AgCuClBr (P3m1) by PET-OMat-S (machine-learned potential) => E_form -0.48 eV atom⁻¹
ordered Na₁.₅Li₁.₅Bi (P3m1, #156) by revPBE (remark: doubtful: it includes the strain energy of another functional's geometry) => E_form -0.40 eV atom⁻¹
NbSnTiSe₆ (Cm, #8) by MACE-MPA-0 (machine-learned potential) (remark: doubtful: it includes the strain energy of another functional's geometry) => E_form -0.71 eV atom⁻¹
Ge₃Sb₄ (P31c, #159) by DFT (r2SCAN) => E_form 0.22 eV atom⁻¹
In2TeSe (R3m) by optB88-vdW => E_form -0.44 eV atom⁻¹
ordered MoS₀.₅SeTe₀.₅ (Pm, #6) by DFT-LDA (remark: doubtful: it includes the strain energy of another functional's geometry) => E_form -0.69 eV atom⁻¹
ordered CuGa₀.₅Al₀.₅O₂ (P6̄m2, #187) by DFT (PBE) => E_form -1.69 eV atom⁻¹
ReWO₆ (P4/mmm, #123), initially P4/mmm by DFT (PBE) (remark: doubtful: it includes the strain energy of another functional's geometry) => E_form -1.89 eV atom⁻¹
In2O3 (C2/m) by LAK (remark: doubtful: it includes the strain energy of another functional's geometry) => E_form -1.94 eV atom⁻¹ [expt.: In2O3 (C-M2O3 type, Ia-3): formation enthalpy -926 kJ/mol (298 K)]
Cs2Sn2Cl3Br3 (P-4m2) by rSCAN (remark: doubtful: it includes the strain energy of another functional's geometry) => E_form -1.51 eV atom⁻¹
ordered W₀.₅Mo₀.₅Se₀.₂₅Te₁.₇₅ (Pm, #6) by rSCAN (remark: doubtful: it includes the strain energy of another functional's geometry) => E_form -0.27 eV atom⁻¹
TaWB2 (R-3m) by vdW-DF-cx (remark: doubtful: it includes the strain energy of another functional's geometry) => E_form -0.50 eV atom⁻¹